Simulation summary

Calculations on the (11-20) surface of K6AsBi (space group P-6m2) (11.9 Å film) with DFT (r2SCAN) yield a surface energy per unit area of 0.3 J/m^2.
Calculations on a (11-20)-oriented slab of Mg3Pd (thickness ≈ 12 Å, Li substituted for the outermost Mg) with hybrid DFT (HSE06) yield a WF of 3.2 eV.
Calculations on Cl incorporated on the O sublattice (ClO) (site 2 of 5) in triclinic K2MgH4Cr2O10 (space group P-1, triclinic) (substituted fraction x = 1/20) with DFT-PBEsol yield a calculated gap between the highest occupied and lowest unoccupied levels of 0.288 eV.
Calculations on the tetragonal BaAg2InSe4 (100) surface (space group I-42m, tetragonal) (7.2-Å-thick slab) with DFT (r2SCAN) yield a calculated band-gap energy of 0.0 eV.
With DFT-PBEsol, we obtain for La3Pt4Ga4 (space group Immm) a bulk elastic modulus of 109 GPa.
Calculations on the trigonal K2PdNiH6 (11-20) surface (space group P-3m1, trigonal) (8.4-Å-thick slab) with DFT-PBEsol yield a WF of 2.6 eV.
With DFT-PBEsol, we obtain for Ni substituting for Fe in Mo2FeB2 (space group P4/mbm) (1 in 6) a DOS within ~0.4 eV of E_F of 0.542 states/eV per atom, a spin polarization near the Fermi level of -23.06 %, a net spin magnetization integrated over the cell of 8.658 μ_B and a largest on-site spin moment of 1.642 μ_B.
With PET-OMat-S (machine-learned potential), we obtain for Rh substituting for In in Ni3In (space group P63/mmc) (1 in 6) a substitution energy E_sub of 0.6 eV.